## AlN(10-10) fully covered with Al–NH<sub>2</sub> and N–H groups (one adsorbate per top-layer Al or N), band of the symmetric N-H stretch of weakly hydrogen-bonded NH2 bonded to Al (2 modes per cell) at the reacting site before the step N-H* + SiMe3(NMe2) → N-SiMe3* + HNMe2, 0.9 nm² cell
rev-vdW-DF2 results
remark: not checked against measurements
surface-normal component of the infrared intensity per cell: 0.2 km/mol